DFT results

Formula; Space group; Theory; Remark; Result
KAlSe2; C2/c, no. 15; SCAN; -; median energy of optical transitions 6.833 eV
Mg3V2O8; R-3m, no. 166; MN12-SX; -; median energy of optical transitions 9.113 eV
ordered Hg0.2Zn0.8S0.2Te0.3Se0.5; C2, no. 5; HSE06; -; median energy of optical transitions 5.749 eV
CsKTeCl4I2; I-4m2, no. 119; HSE06; -; median energy of optical transitions 5.488 eV
LaAgS2O8; P-3m1; ωB97X; doubtful: the result may have an error that comes from the set-up or the analysis; median energy of optical transitions 20.37 eV
LaBiO2I2; P4mm, no. 99; GW (G₀W₀@r²SCAN); -; median energy of optical transitions 6.838 eV
ordered Hf0.5Zr0.5S2; C2/c, no. 15; r²SCAN+D3(BJ); -; median energy of optical transitions 4.817 eV
ordered Hg0.2Zn0.8S0.2Se0.8; F222, no. 22; optPBE-vdW; -; median energy of optical transitions 4.209 eV
CaGe2O5; P-1, no. 2; DSH; -; median energy of optical transitions 13.31 eV
ordered Sn0.5Ge2Si0.5C; I-4, no. 82; HSE06; -; "median energy of optical transitions 4.510 eV; enthalpy of mixing ΔH_mix from the I-4 end members SnGe6Si and SnC6Si 211.1 meV per atom"
LiAg3Cl4; I-42m, no. 121; r²SCAN0; -; median energy of optical transitions 11.34 eV
Ba4SiGe3N8; P-4; HSE06; -; "median energy of optical transitions 8.274 eV; enthalpy of mixing ΔH_mix from the I-42d end members BaSiN2 and BaGeN2 9.502 meV per atom"
Ba2SnTeS6; Pmn21, no. 31; PBEsol; -; "median energy of optical transitions 3.862 eV; enthalpy of mixing ΔH_mix from the Pnma end members BaTeS3 and BaSnS3 23.28 meV per atom; harmonic average of the effective mass of holes over crystal directions 0.859 m0"
ordered Sn0.25Ge0.5Si0.25C; I-4, no. 82; PBEsol; -; "median energy of optical transitions 6.091 eV; enthalpy of mixing ΔH_mix from the I-4 end members SnGe6Si and SnC6Si -146.1 meV per atom"
wurtzite BeSe; P63mc; DD-RSH-CAM; -; median energy of optical transitions 7.932 eV
ZrAuIn; F-43m, no. 216; r2SCAN; -; median energy of optical transitions 2.405 eV
Te3SeO8; Pm, no. 6; HSE06+D3; -; median energy of optical transitions 8.294 eV
alpha-WO3; P4/nmm, no. 129; PBEsol; -; median energy of optical transitions 4.311 eV
Na4La2TcReN8; C2, no. 5; r²SCAN0; -; median energy of optical transitions 6.790 eV
Cs2LiAgCl4; P4mm; HSE06; -; median energy of optical transitions 11.37 eV
ordered Cd0.2Hg0.2Mg0.1Zn0.5Se; Pm, no. 6; HSE06; -; median energy of optical transitions 5.967 eV
Li2AgVS3Se; Cm, no. 8; SCAN; -; median energy of optical transitions 4.794 eV
NaAg5As2S8; Pm; M08-HX; -; median energy of optical transitions 9.249 eV
CaAgAuSiS4; C2, no. 5; r²SCAN0; -; median energy of optical transitions 7.683 eV